At the a learned potential, in random cells that it relaxed and DFT didn't level, rhombohedral InZnAsTe in R3m (pair: In Zn) shows an ordering energy by a learned potential, in cells that it relaxed and DFT didn't of 54 meV per atom.